Calculated properties

Au8Al (space group C2/m)
functional: LDA
remark: doubtful
density of electronic states g(E) within roughly 0.2 eV on either side of the Fermi level: 0.332 states/eV per atom

PtNiCu3Al5 (space group Cm)
functional: r²SCAN
density of electronic states g(E) within roughly 0.2 eV on either side of the Fermi level: 0.275 states/eV per atom

AgCu2Sn4 (space group C2/m)
functional: LDA
density of electronic states g(E) within roughly 0.2 eV on either side of the Fermi level: 0.367 states/eV per atom

VPb (space group P2_13)
functional: LDA
density of electronic states g(E) within roughly 0.2 eV on either side of the Fermi level: 0.786 states/eV per atom

V3GaC (space group Pm-3m)
functional: MS-B86bl
density of electronic states g(E) within roughly 0.2 eV on either side of the Fermi level: 0.854 states/eV per atom
electron spin polarization in an energy window around EF: 19.70 %
maximum atom-resolved spin moment: 0.694 Bohr magnetons

Sc2InS (space group R3m)
functional: N12
density of electronic states g(E) within roughly 0.2 eV on either side of the Fermi level: 0.557 states/eV per atom
mean magnitude of the group velocity on the Fermi surface: 3.480 10⁵ m/s

AuCu5Sn2 (space group Pmm2)
functional: r²SCAN
density of electronic states g(E) within roughly 0.2 eV on either side of the Fermi level: 0.251 states/eV per atom

ZrIr6Al (space group P4/mmm), -2% uniaxial strain along [001]
functional: r²SCAN
density of electronic states g(E) within roughly 0.2 eV on either side of the Fermi level: 0.752 states/eV per atom
strain energy per atom: 4.168 meV atom⁻¹
uniaxial stress (tension positive): -4.635 GPa

Ta3ZrW2C3 (space group P3m1)
functional: GGA-PBEsol
density of electronic states g(E) within roughly 0.2 eV on either side of the Fermi level: 0.459 states/eV per atom

Fe3NiSi4 (space group R3)
functional: AM05
density of electronic states g(E) within roughly 0.2 eV on either side of the Fermi level: 0.554 states/eV per atom
electron spin polarization in an energy window around EF: -58.99 %
maximum atom-resolved spin moment: 0.655 Bohr magnetons

Ba2PtNiSe6 (space group Fm-3m)
functional: WC
density of electronic states g(E) within roughly 0.2 eV on either side of the Fermi level: 0.942 states/eV per atom

MnTe2 (space group Cmce), -1.6% biaxial strain in the (001) plane
functional: rev-vdW-DF2
density of electronic states g(E) within roughly 0.2 eV on either side of the Fermi level: 0.706 states/eV per atom
electron spin polarization in an energy window around EF: -21.40 %
maximum atom-resolved spin moment: 2.775 Bohr magnetons
MAE (positive for easy axis): 0.480 meV atom⁻¹
MAE density (easy axis if positive): 3.037 MJ/m³
orbital magnetic moment of the most magnetic element: 0.068 Bohr magnetons
measured: unstrained MnTe2 (cubic, Pa-3): ordered moment 5 μB (for Mn, 4.2 K)

Ni3In2Te2 (space group C2/m), +1.5% biaxial strain in the (100) plane
functional: TM
density of electronic states g(E) within roughly 0.2 eV on either side of the Fermi level: 0.512 states/eV per atom

HfPt2 (space group I4/mmm)
functional: AM05
density of electronic states g(E) within roughly 0.2 eV on either side of the Fermi level: 0.566 states/eV per atom
mean magnitude of the group velocity on the Fermi surface: 4.297 10⁵ m/s

A15 Mo3Si (space group Pm-3n), -3% uniaxial strain along [001]
functional: rSCAN
remark: doubtful
density of electronic states g(E) within roughly 0.2 eV on either side of the Fermi level: 0.470 states/eV per atom

PtF2 (space group P4_2/mnm), on the lattice of NiF2
functional: PBEsol+SOC
remark: doubtful: a missing or small moment may come from starting with too little spin, or none
density of electronic states g(E) within roughly 0.2 eV on either side of the Fermi level: 0.453 states/eV per atom

TaNi5 (space group P4/mmm)
functional: r²SCAN
density of electronic states g(E) within roughly 0.2 eV on either side of the Fermi level: 0.613 states/eV per atom
electron spin polarization in an energy window around EF: -45.10 %
maximum atom-resolved spin moment: 0.710 Bohr magnetons

TiSe (space group P-6m2)
functional: HSE
density of electronic states g(E) within roughly 0.2 eV on either side of the Fermi level: 0.112 states/eV per atom

La2Pd4GaAl3 (space group P-4m2), -3.6% uniaxial strain along [001]
functional: MS-PBEl
remark: doubtful
density of electronic states g(E) within roughly 0.2 eV on either side of the Fermi level: 0.588 states/eV per atom
strain energy per atom: 4.685 meV atom⁻¹

BaNa6As (space group R-3m), on the lattice of BaNa6Sb
functional: r²SCAN
density of electronic states g(E) within roughly 0.2 eV on either side of the Fermi level: 0.465 states/eV per atom

VReFe4 (space group F-43m)
functional: LDA
density of electronic states g(E) within roughly 0.2 eV on either side of the Fermi level: 1.298 states/eV per atom
electron spin polarization in an energy window around EF: 27.70 %
maximum atom-resolved spin moment: 0.828 Bohr magnetons
MAE (positive for easy axis): 0.000 meV atom⁻¹
MAE density (easy axis if positive): 0.000 MJ/m³
orbital magnetic moment of the most magnetic element: 0.022 Bohr magnetons

rock-salt NpS
functional: LDA (VWN)
remark: doubtful: the average over energy may be far from the value at the Fermi level itself, and can even change the other way
density of electronic states g(E) within roughly 0.2 eV on either side of the Fermi level: 3.170 states/eV per atom

ReCl6 (space group P-31m), +2% biaxial strain in the (0001) plane, other dimensions held
functional: rev-vdW-DF2
density of electronic states g(E) within roughly 0.2 eV on either side of the Fermi level: 0.654 states/eV per atom
electron spin polarization in an energy window around EF: 65.87 %
maximum atom-resolved spin moment: 0.770 Bohr magnetons
strain energy per atom: 1.290 meV atom⁻¹
mean biaxial stress (tension positive): 0.717 GPa

Ni4AgSn2Sb (space group I4/mmm)
functional: HSE
remark: doubtful: the k-mesh, or the interpolation on it, may be too coarse
density of electronic states g(E) within roughly 0.2 eV on either side of the Fermi level: 0.415 states/eV per atom

BaLa4Y4 (space group I4/mmm), on the lattice of BaEu4Y4
functional: HSE
density of electronic states g(E) within roughly 0.2 eV on either side of the Fermi level: 1.495 states/eV per atom

Fe2GaC (space group P6_3/mmc)
functional: SCAN
remark: not the ground state
density of electronic states g(E) within roughly 0.2 eV on either side of the Fermi level: 0.611 states/eV per atom
electron spin polarization in an energy window around EF: -53.76 %
maximum atom-resolved spin moment: 1.629 Bohr magnetons

V3Ta2Al (space group P4/mmm), on the lattice of V3W2Al
functional: GGA-PBEsol
density of electronic states g(E) within roughly 0.2 eV on either side of the Fermi level: 0.916 states/eV per atom
shear modulus (VRH average): 71.49 GPa
Hill-averaged Young's modulus: 193.5 GPa
elastic stiffness coefficient c11: 316.1 GPa
elastic stiffness coefficient c12: 199.4 GPa
elastic stiffness coefficient c13: 155.8 GPa

Sn2Hg2Se3Te (space group R3m)
functional: OFR2
density of electronic states g(E) within roughly 0.2 eV on either side of the Fermi level: 0.201 states/eV per atom

AgSn2InTe4 (space group P2/m), -1.5% biaxial strain in the (100) plane
functional: rMS-RPBEl
density of electronic states g(E) within roughly 0.2 eV on either side of the Fermi level: 0.407 states/eV per atom

Ga2B3NSb4 (space group R3m)
functional: GGA-PBEsol
density of electronic states g(E) within roughly 0.2 eV on either side of the Fermi level: 0.290 states/eV per atom

Lu4FeMg3 (space group P4/mmm), on the lattice of Lu4FeZn3
functional: GGA-PBEsol
density of electronic states g(E) within roughly 0.2 eV on either side of the Fermi level: 0.789 states/eV per atom
shear modulus (VRH average): 39.47 GPa
Hill-averaged Young's modulus: 104.2 GPa
elastic stiffness coefficient c11: 136.0 GPa
elastic stiffness coefficient c12: 76.26 GPa
elastic stiffness coefficient c13: 84.75 GPa

Ti5Mo4 (space group P-3m1), +2.4% biaxial strain in the (10-10) plane
functional: HSE
density of electronic states g(E) within roughly 0.2 eV on either side of the Fermi level: 0.818 states/eV per atom
strain energy per atom: 12.34 meV atom⁻¹
mean biaxial stress (tension positive): 4.141 GPa